Compound	Space group	Functional	Result
AuLa4	I4/m	DFT-r2SCAN	nearest neighbours (La–Au) 3.22 Å
huntite-type HoAl3B4O12	-	DFT-r2SCAN	nearest neighbours (B–O) 1.37 Å; nearest neighbours (Al–O) 1.86 Å; nearest neighbours (Ho–O) 2.31 Å